## fluorinated m-HfO2(-111) at a coverage of 18.3 F atoms nm⁻², surface Hf atom (bonded to 5 F and 3 O; 1.8 Å below the surface's top heavy atom; one of 3 alike)
PBEsol ΔSCF on r²SCAN+rVV10 geometries results
remark: its lab check passed, but had no case like this; the surface is metastable, as it has a lower form; its calibration, in a metal, may not carry over; less sure for a transition metal in a compound
hafnium 4f7/2 ionisation energy referred to the vacuum level and calibrated against one measured line: 24.06 eV